Simulation summary

TaWS₄ in P2/m; PBE+D3(BJ); atomic volume: 18 A^3/atom
CaNi2P2 in I4/mmm; DFT (r2SCAN); N(E) within ~0.2 eV of E_F: 0.410 states/eV per atom